Calculations on monoclinic Na$_{3}$ErV$_{2}$O$_{8}$ (P2$_{1}$/c) with G0W0@r2SCAN (remark: 4f levels left out) yield an offset of the lowest direct bandgap above the fundamental bandgap in one-shot GW before excitonic corrections of 0.05 eV.